Computed values

formula  symmetry  case  theory  remark  net magnetic moment [μB per atom]  experimental value
CuInGaO4  R3m  -  HSE06  -  0.14  -
Heusler ZrCo2Sn  Fm-3m  -  vdW-DF-C09  doubtful: the smearing may have much effect on the result  0.44  saturation moment per atom 0.378 μB (at 4.2 or 5 K)
AgFeMnO$_4$  Imma, no. 74  -  r²SCAN  not the ground state  1.14  -
Co2RhNi  Cmmm  -  GGA-PBEsol  -  1.11  -
Co$_2$Cu$_3$  R-3m, no. 166  +3% biaxial strain in the (0001) plane  LDA  -  0.59  -
V$_2$SSe$_3$  P3m1, no. 156  -  optB86b-vdW  -  0.27  -
MnFeNi$_6$  P4/mmm, no. 123  -  LDA  -  1.17  -
WCoGe  P-62m, no. 189  spins alternating (0001) planes  r²SCAN  -  0.00  -
WCu$_2$Al  Fm-3m, no. 225  -  GGA-PBEsol  doubtful  0.15  -
manganese selenide (MnSe)  P6$_3$/mmc, no. 194  -  LDA (VWN)  -  0.00  -
CoCrS$_2$Br$_2$  -  2D slab  PBEsol+U  -  0.83  -
Sr2TiMnO6  P4/mmm  -  HSE06  not the ground state  0.30  -
PbRuO$_4$  Cmmm, no. 65  -  LDA  -  0.00  -
Gd$_2$PtAl$_{12}$  P4/nbm, no. 125  -  PBE+U  -  0.00  -
MgFeClBr$_3$  -  2D slab, +4% uniaxial strain in its plane, at right angles to a shortest lattice vector  WC  -  0.67  -
K2MoCl6  Fm-3m  -  HSEsol  -  0.22  -
Tl2ZnFeF7  Imma  -  r²SCAN  -  0.00  -
WReSe$_4$  P-6m2, no. 187  -  r²SCAN  -  0.17  -
MnFeSb  P-62m, no. 189  -  r²SCAN  -  1.91  -
TiVO$_4$  Cmmm, no. 65  -1% uniaxial strain along [001]  GGA-PBEsol  -  0.17  -
VFeNiSi  I-4m2, no. 119  at 4 GPa  GGA-PBE  -  0.00  -
Y2Mn2AlSb  Amm2  -  LDA (VWN)  -  0.83  -
Li2SrV2O7  Cmcm  -  r²SCAN  -  0.00  -
intermetallic GdCoNi4  #65  uniaxial strain ∥ [100]: +1.5%  WC  -  1.61  -
BiFeO3  R3m  at 16 GPa  revPBE  -  0.53  BiFeO3 (perovskite): saturation moment per atom 0.01 μB (in a saturating field, 5 K, weak ferromagnetism of canted antiferromagnet, epitaxial film, SQUID magnetometry)
Fe$_9$Ni$_3$C$_5$  P-62m, no. 189  -  GGA-PBE  -  0.88  -
Ti$_2$TaCo$_3$  P4/mmm, no. 123  on the lattice of Ti2TaRu3  GGA-PBEsol  -  0.59  -
KLi7Ni2O6  C2/m  -  r²SCAN  -  0.00  -
PtCo$_2$Ni  P3m1, no. 156  -1.6% uniaxial strain along [1-100]  GGA-PBEsol  -  1.09  -
Cs$_4$BiVCl$_{12}$  P-3m1, no. 164  -  GGA-PBE  -  0.02  -
TaCo$_2$  Fd-3m, no. 227  -  GGA-PBEsol  -  0.18  -
HfTi2TaO8  Pm  on the lattice of HfTi2VO8  r²SCAN  -  0.08  -